Simulation summary

Calculations on tetragonal La<sub>2</sub>Pt<sub>3</sub>Al<sub>4</sub>Ge (P-4m2) with r2SCAN yield a N(E<sub>F</sub>) with SOC of 0.52 per eV per atom.